DFT results

r2SCAN meta-GGA predicts that tetragonal WMn2B [I4/mcm] has a largest atomic moment of 3.40 μB, a magnetisation of 0.00 T, a size of the spin polarisation at Fermi level of 0.0 % and a lead of parallel spins over the best other order of -223.7 meV per magnetic atom.